| crystal | symmetry | system | theory | volume [Å³ per atom] |
|---|---|---|---|---|
| AlInGaP3 | Pm | 1 + 1 superlattice | MACE-MPA-0 (machine-learned potential) | 22.7 |